DFT results

formula & space group & functional & result & experiment \\
\hline
grossite (CaAl$_4$O$_7$) & - & r²SCAN shifted to the HSE06 gap & refractive index at 589 nm (at 17° from a) 1.61; refractive index at 589 nm (along b) 1.61; refractive index at 589 nm (at 33° from c) 1.63 & refractive index 1.64 (single crystal, approximate, 0.4% Nd) \\
Bi2Ti2O7 & Ima2 & r²SCAN shifted to the HSE06 gap+SOC & refractive index at 589 nm (along a) 2.59; refractive index at 589 nm (along b) 2.56; refractive index at 589 nm (along c) 2.56 & - \\
Rb3Mg2H7 & I4/mmm & r²SCAN shifted to the HSE06 gap & refractive index at 589 nm (across c) 1.81; refractive index at 589 nm (along c) 1.80 & - \\
Rb$_2$OsO$_3$ & P6$_3$/m, No. 176 & r²SCAN+rVV10 shifted to the HSE06 gap & refractive index at 589 nm (across c) 1.81; refractive index at 589 nm (along c) 1.72 & - \\
C$_{12}$H$_{15}$F$_3$N$_4$O$_2$Sn & P$\bar{1}$, No. 2 & r²SCAN+rVV10 shifted to the HSE06 gap & refractive index at 589 nm (at 36° from c) 1.62; refractive index at 589 nm (at 47° from a) 1.69; refractive index at 589 nm (at 5° from b) 1.78 & - \\
ZnCl$_2$·3H$_2$O & P$\bar{1}$, No. 2 & r²SCAN+rVV10 shifted to the HSE06 gap & refractive index at 589 nm (at 30° from a) 1.59; refractive index at 589 nm (at 31° from b) 1.61; refractive index at 589 nm (at 35° from c) 1.63 & - \\
Ba2CuO2Br & R-3m & r²SCAN+rVV10 shifted to the HSE06 gap & refractive index at 589 nm (across c) 1.94; refractive index at 589 nm (along c) 1.86 & - \\
NiTeO$_2$ & P1, No. 1 & r²SCAN+U shifted to the HSE06 gap & refractive index at 589 nm (at 46° from b) 2.34; refractive index at 589 nm (at 34° from c) 2.50; refractive index at 589 nm (at 44° from a) 2.56 & - \\
FrTlTe$_2$ & I4/mcm, No. 140 & r²SCAN shifted to the HSE06 gap+SOC & refractive index at 589 nm (across c) 2.93; refractive index at 589 nm (along c) 3.82 & - \\
AgCd$_2$(PO$_4$)$_2$ & P$\bar{1}$, No. 2 & r²SCAN shifted to the HSE06 gap & refractive index at 589 nm (at 19° from c) 1.75; refractive index at 589 nm (at 19° from b) 2.08; refractive index at 589 nm (at 36° from a) 2.14 & - \\
Na2CdSi2S6 & Cc & r²SCAN shifted to the HSE06 gap & refractive index at 589 nm (at 23° from a) 2.15; refractive index at 589 nm (along b) 2.17; refractive index at 589 nm (at 32° from c) 2.17 & - \\
LiBH2 & Cm & r²SCAN shifted to the HSE06 gap & refractive index at 589 nm (at 11° from a) 1.91; refractive index at 589 nm (at 19° from c) 1.92; refractive index at 589 nm (along b) 1.94 & - \\